DFT results

Calculations on neutral antisite Zn on the Se sublattice in Zn2SeTe (R3m, rhombohedral) (calculated in a cell of 28 atoms) with DFT-LDA yield a total spin magnetic moment of the cell of 0.000 Bohr magnetons and a largest local magnetic moment (spin contribution) of 0.000 Bohr magnetons.
Calculations on a neutral Ge-on-Sb antisite in ScGe2SbTe5 (P3m1) (36-atom cell, from the pure elements) with rev-vdW-DF2 yield a formation energy of 0.02 eV.
Calculations on GaHf2 (I4/mcm, tetragonal) with TPSS (remark: doubtful: it includes the strain energy of another functional's geometry) yield an E_form of -0.45 eV atom⁻¹.
With GGA-PBEsol, we obtain for Ta2BaO6 (Pbam, orthorhombic) a wavenumber of the lowest-lying optical phonon at the Brillouin zone centre (negative if imaginary) of 53.32 cm^-1 and a one-third of the trace of the high-frequency dielectric tensor of 4.980.
With DFT-LDA, we obtain for Zr2Hf2S3Se5 (P3m1, trigonal) a theoretical HOMO-LUMO gap of 0.000 eV.
With MACE-MPA-0 (machine-learned potential), we obtain for BiLiO3 (R-3c, rhombohedral) an E_form of -1.34 eV atom⁻¹.
Calculations on In5P4As (R3m) with GGA-PBE yield a K0 of 57 GPa.
Calculations on substitutional P on the O site (next to 5 Ca and 1 Cd) in CdCa3O4 (Cmmm, orthorhombic) (site fraction 1/16) with r²SCAN yield a total spin magnetic moment of the cell of 1 Bohr magnetons and a largest local magnetic moment (spin contribution) of 0.345 Bohr magnetons.
With GGA-PBE, we obtain for Hf4C3N (R-3m, rhombohedral) a density of states N(E) averaged over approximately EF ± 0.4 eV of 0.152 states/eV per atom.
With SevenNet-l3i5+D3(BJ) (machine-learned potential), we obtain for Sb substituting for Te in Cd2SeTe (P3m1) (1 in 9) an energy of substitution of 1.17 eV.
Calculations on Ti4ZrN5 (I4/m, tetragonal) with PET-OMAD-S (machine-learned potential) yield a wavenumber of the lowest-lying optical phonon at the Brillouin zone centre (negative if imaginary) of 185.9 cm^-1.
With GGA-PBE, we obtain for substitutional As on the S site in Li2NaPS4 (I-4, tetragonal) (site fraction 1/16) a total spin magnetic moment of the cell of 1 Bohr magnetons and a largest local magnetic moment (spin contribution) of 0.278 Bohr magnetons.
With GGA-PBE, we obtain for the (11-20) facet of niccolite (NiAs) (d_slab = 5.5 Å) a work function Φ of 4.83 eV.
With GGA-PBEsol, we obtain for the (11-20) surface of ZrSiC2 (R3m) (8.3 Å film) an ionisation energy of 3.41 eV.
With GGA-PBE, we obtain for the Al3Ga2P3As2(11-20) surface (R3m, rhombohedral) (d_slab = 4.0 Å) an ionisation energy of 5.67 eV.
Calculations on the ZrHfO4(010) surface (P2_1/m, monoclinic) (d_slab = 7.1 Å) with GGA-PBEsol yield an EA of 2.36 eV.